First-principles data

the gas-phase dissociation CF2 → CF + F | ωB97M-V//ωB97X-D3(BJ) (remark: not checked against measurements) | BDE at 0 K 5.37 eV
polar orthorhombic (Pca21) Hf0.5Zr0.5O2 with Ge on 6.25% of the cation sites, (001) film at -2% biaxial strain, one quasi-random Hf15Zr15Ge2O64 cell, uniform polarization reversal through the tetragonal structure | r²SCAN+rVV10 (remark: not checked against measurements) | ΔEsw (switching barrier) 42.8 meV per formula unit | ΔE between final and initial polarization states, E_final − E_initial, with dopants kept on their original sites 10.3 meV per formula unit | c-axis spontaneous polarization, half the polarization change on switching 52.7 μC/cm²
RuAl (CsCl prototype) with Ru replaced by Mn at the Σ5 [001](310) STGB, 1.18 solute atoms/nm² | DFT-LDA | Mn solute magnetic moment 3.12 μB
m-HfO2(010) with TiN(001) top and bottom electrodes and 7.5 additional O atoms per nm², Ti atom (bonded to 4 N at 1.90 to 2.22 Å and 2 O at 2.02 to 2.31 Å; 2.6 Å from the defect's centre; in the electrode's outer plane) at an N vacancy (in the electrode's outer plane) in a stack | r²SCAN ΔSCF (remark: atoms' shifts narrowly missed their lab check; one small model of the interface; includes a wider rearrangement of the stack; atoms move off their sites) | Ti 2p binding energy shift with respect to the same atom without the defect -0.58 eV
Me2S adsorbed on bare Cu(111), coverage 1.14 per nm², intact | r²SCAN+rVV10 | surface preparation energy (distortion to the adsorption geometry) 0.06 eV | adsorbate deformation energy 0.01 eV | interaction energy of the strained adsorbate and surface in the distortion/interaction analysis -1.15 eV | adsorption energy contribution from nonlocal vdW correlation -0.36 eV
amorphous SiO2 film surface with an areal OH density of 4.1/nm², reaction OH* + FC6H4NH2 → C6H5FN* + H2O, supercell area of 1.45 nm² | rev-vdW-DF2//r²SCAN+rVV10 (remark: not checked against measurements; one patch of a glass that a learned potential made; the slab has a lower form) | adsorbed-product state energy with respect to the isolated reactants -0.36 eV | E(separated products) − E(separated reactants) 0.12 eV | desorption energy E_des of the gas-phase product 0.47 eV
the reaction CH3NCH* → CH3NC* + H* on Al/Ir-terminated IrAl(110) | rev-vdW-DF2 (remark: not checked against measurements) | ΔE of reaction with adsorbates at infinite separation -0.20 eV
polar orthorhombic (Pca21) ZrO2 with Ti on 9.38% of the cation sites, zero external stress, single Zr29Ti3O64 SQS cell, concerted ferroelectric switching by O migration across the cation layers via Pbcm | r²SCAN+rVV10 | average anion displacement relative to the cations 0.747 angstrom | effective charge per anion over the polarisation reversal path -2.03 e
the aqueous oxidation of the Si-Ge bond of Si(OH)3-GeH3 (a cluster model of SiGe) by HO2⁻, 3 further explicit waters, etchant at 1 mol/L, multistep oxidation | ωB97M-V/SMD//B3LYP-D4 (remark: this method missed its lab check; the change with temperature is unreliable; ωB97M-V's barriers for Ge and SiGe are far above those from measured etch rates) | Δ‡G at 80 °C (greatest increase from the reactants or any preceding local minimum) 40.9 kJ/mol | log₁₀(k_TST/s⁻¹) per bond (80 °C, [etchant] = 1 M) 6.8
Mo/Ta(2 ML)/W(110) (single adatom, pseudomorphic film) | GGA-PBEsol (remark: the same calculation in r2SCAN+rVV10 missed its lab check on metal adatoms; the added element's arrangement is assumed) | energy of adsorption from the free atom (negative for stable adsorption) -5.359 eV
a-InZnO (In:Zn = 1:3), Zn atom (bonded to 4 O; 1.99 Å from the defect) at an O vacancy (charge +2; the missing O was bonded to 1 In and 4 Zn; nearest metals Zn at 2.0 Å, Zn at 2.0 Å, In at 2.3 Å, Zn at 2.8 Å and Zn at 2.9 Å) | LAK on r²SCAN geometries (remark: such values missed their lab check; a learned potential made the glass) | ⁶⁷Zn quadrupole coupling C_Q (eQV_zz/h) -20.4 MHz
diamond cubic Si, C_{Si}–H_{i}, charge state -1, C_3v symmetry | HSE06 at r²SCAN's lattice | bond length r(C–H) at the defect centre (64-site cell, one-point Brillouin-zone sampling) 1.133 angstrom
AlMe3 adsorbed on bare θ-TaN(0001), ending in Ta, coverage 1.12 per nm², intact | RPA@PBEsol//r²SCAN+rVV10 (remark: not checked against measurements; counts from the monomer, though the vapour can be largely dimers; the surface is metastable, as it has a lower form; at best metastable, as a reacted form is lower in r2SCAN+rVV10) | adsorption energy E_ads (negative = exothermic) -1.90 eV
the Si adatom on Si-terminated I4/mmm Pt2Si(110), ideal cut, lowest-energy termination | r2SCAN meta-GGA (remark: not checked against measurements) | Vineyard prefactor for hopping along [-110] 0.57 THz | imaginary frequency of the transition state for diffusion along [-110] (absolute value) 2.4 THz
gas-phase dissociation AlBr3(NCMe) → AlBr2(NCMe) + Br, NCMe: acetonitrile | r²SCAN-D4//ωB97X-D3(BJ) (remark: not checked against measurements) | BDE at 0 K 4.43 eV
amorphous indium gallium zinc oxide with an atomic ratio of In:Ga:Zn = 3:1:1, O atom (neighbours In at 2.13 Å (which has 5 O), Ga at 2.16 Å (5 O), In at 2.22 Å (5 O), In at 2.27 Å (5 O)), non-defective cell, melt-quench realization 2, spectrum broadened by 1 eV, photon energies calibrated using the experimental ZnO peak | LAK with a full core hole on r²SCAN geometries (remark: not checked against measurements; a learned potential made the glass) | absolute height of the 1st of 4 peaks in the oxygen K-edge absorption spectrum 1.09 Mb | σ_peak (O K-edge, 2nd of 4 peaks) 0.53 Mb | oxygen K-edge X-ray absorption cross section at peak 3 of 4 0.75 Mb | O K-edge XAS peak cross-section (peak 4 of 4) 0.35 Mb
oxygen-vacancy–hydrogen complex near the interface of an amorphous Al2O3 film on amorphous In3GaZn2O8, distance from interface 2 into the amorphous Al2O3: 0.4 Å | HSE06 hybrid DFT (remark: one site in one model; a nearby site is lower; a lower state of another sort isn't counted; includes a wider rearrangement of the stack; a lower structure may be missing; the passivant doesn't stay bonded at the defect; its depth differs with its charge; not checked against measurements) | binding energy (positive if bound) relative to interstitial H 5.8 Å into the amorphous Al2O3, Fermi level at the VBM of amorphous In3GaZn2O8 -0.26 eV | energy to release H to an interstitial site 5.8 Å into amorphous Al2O3, Fermi level at mid-gap of amorphous In3GaZn2O8 -0.26 eV
Σ75 (7-51)[11-2] symmetric tilt grain boundary in rock-salt TiN | r2SCAN meta-GGA (remark: not checked against measurements) | grain boundary energy 2.356 J/m^2 | boundary excess volume Vxs per unit area 0.48 angstrom
amorphous In-Zn oxide (In:Zn = 1:1), O atom (bonded to 2 In and 2 Zn; 2.85 Å from the defect) at an O vacancy holding one H (charge -1; as H on metal; the missing O was bonded to 3 In and 1 Zn; nearest metals In at 1.7 Å, In at 2.3 Å, In at 2.5 Å, In at 2.5 Å and Zn at 3.5 Å) | HSE06 on r²SCAN geometries (remark: such values missed their lab check; a learned potential made the glass; it may ionize in a larger cell; metals trap two of the electrons, and in HSE06 such forms are almost never as stable as charge +1) | ¹⁷O quadrupole coupling C_Q (eQV_zz/h) -1.64 MHz
bare Mo(110), MoO2Br2 adsorbed on a full inhibitor layer of acetic acid (bound by AcOH → C2H3O* + O* + ½ H2; 3.9 per nm²), 1.54 nm² cell | rev-vdW-DF2//r²SCAN+rVV10 (remark: not checked against measurements) | molecular ΔE_ads (negative for binding) -1.72 eV
4H-SiC, H_{i}–N_{i}, 4H polytype, charge +1, spin 1/2, about Cs symmetry, nucleus: Si with 1 N at 1.75 Å and 3 C at 1.84 to 1.88 Å, 1.75 Å from the atom with the most spin | HSE06 hybrid DFT (remark: the isotropic part lacks core polarization) | ²⁹Si principal hyperfine coupling constant (smallest in magnitude) 17.2 MHz | ²⁹Si hyperfine parameter A2 (principal values ordered by magnitude) 17.3 MHz | ²⁹Si A-tensor eigenvalue of greatest magnitude 18.2 MHz
NH2/NH-terminated β-Si3N4(0001) with 6.0 NH2 nm⁻² and 6.0 NH nm⁻², Cl atom (in CH3AlCl; bonded to Al; accepting 3 H bonds from N) of the adsorbed product of the step N-H* + AlMe2Cl → N-AlMeCl* + CH4, adsorption density 0.67 nm⁻² | r²SCAN ΔSCF on r²SCAN+rVV10 geometries (remark: its lab check passed, but had no case like this; the product may have lower forms) | EB(Cl 2p3/2) (adsorbate-free surface E_vac = 0, calibrated to one experimental line) 202.64 eV
Ag in Fm-3m, Mo on Ag's site at the coherent twin boundary on (111) | r2SCAN meta-GGA | magnetic moment of the molybdenum atom on the lattice site closest to the fault 2.96 μB | μ(Mo) far from the fault 2.92 μB
gas-phase reaction TiI(NMe2)3 → TiI(NMe2)2 + NMe2 | PBE0-D3(BJ) | length of the Ti-N bond to the dissociating ligand before dissociation 1.868 angstrom | Σ(Wiberg-Mayer bond orders) to the leaving ligand 1.08 | compliance-based force constant of the bond that breaks 339 N/m | Bader fragment charge of the leaving ligand before dissociation -0.45 e | electronic dissociation energy to unrelaxed fragments 358 kJ/mol
oxygen-vacancy–fluorine complex near the interface of an amorphous HfO2 film on amorphous In2O3, distance from interface 1 into the amorphous HfO2: 2.0 Å | HISS (remark: one site in one model; a lower structure may be missing; not checked against measurements) | defect passivation energy, F2 molecule reference, mid-gap Fermi level of amorphous In2O3 (negative = energy released) -3.19 eV | reaction energy for passivating the defect with HF and liberating 1/2 H2, Fermi level at the middle of the amorphous In2O3 band gap (exothermic negative) -0.15 eV
gas-phase reaction Ru(EtCp)Me(CO)2 + H2 → Ru(EtCp)H(CO)2 + CH4 | PBE0-D3(BJ) (remark: not checked against measurements; oxidative addition wasn't searched) | ΔH^‡ at 298 K for one step, referenced to isolated reactants 185.5 kJ/mol | ΔS_act at 298 K, 1 bar (one step, reactants at infinite separation) -99 J/(mol K)
interstitial O in amorphous In-Ga-Zn oxide (In:Ga:Zn = 2:3:1), at a site where it rests at charge 0 as a peroxide ion, with O bonded to Ga at 1.93 Å, Ga at 1.96 Å, and O bonded to Ga at 2.00 Å, Ga at 2.07 Å | DD-PBE0 (remark: a learned potential made the glass; not checked against measurements, and a related check on crystals missed; one site in one model; includes a lasting rearrangement of the glass) | (−2/0) thermodynamic transition level below the conduction band edge 1.29 eV | (−2/0) thermodynamic transition level above the valence band edge 2.39 eV
rock salt Al0.75Sc0.25N with In on 2.08% of the cation sites, stress-free, one quasi-random Al35Sc12InN48 cell | r²SCAN+rVV10 | volume per cation site 18.32 Å^3
rutile TiO2 with 2 Y_Ti and 1 V_O per 8-f.u. cell, coherent epitaxial (101) film on MoO2, most stable of the arrangements tested, P1 structure, in the ideal rutile frame | GGA-PBEsol (remark: not checked against measurements; undoped rutile TiO2 comes out much too soft; includes local shifts around the defects) | polar displacement parallel to a averaged over titanium sites 0.081 angstrom | average polar displacement of Ti along b 0.087 angstrom | avg. Ti polar shift ∥ c 0.001 angstrom | P_ion (formal charges) 10.1 μC/cm²
amorphous Al2O3 with 7.2 OH per nm², reaction AlMe3 → AlMe2* + Me* (AlMe3 = trimethylaluminium) at a full inhibitor layer of bis(dimethylamino)dimethylsilane (bound by SiMe2(NMe2)2 + H* → SiC4H12N* + C2H7N; 1.8 per nm²), 1.11 nm² cell | HSE06-D3(BJ)//r²SCAN+rVV10 (remark: not checked against measurements; one patch of a glass that a learned potential made; the slab has a lower form) | adsorbed-product state energy with respect to the isolated reactants -0.74 eV
Si–C bond hydrolysis of the low-k SiCOH model cluster Si(OH)2F-CH3 in liquid water, +3 explicit H2O, pure H2O, direct, no adduct | PBE0-D3(BJ)/SMD//B3LYP-D4 (remark: this method missed its lab check) | Δ‡G at 25 °C (greatest increase from the reactants or any preceding local minimum) 178.1 kJ/mol | log10 of the reaction rate per bond in 1/s from the Eyring equation for pure water at 25 °C -18.4
aqueous-phase reaction between H2O2 and Si(OH)3(OSiH3) forming Si(OH)3(OOH) and SiH3(OH), 1 molar in pure water, molecules treated as undissociated, explicit solvent omitted | LC-ωPBE-D3(BJ)/SMD//B3LYP-D4 (remark: checked against only a few measurements) | ΔG of reaction (25 °C) 32.7 kJ/mol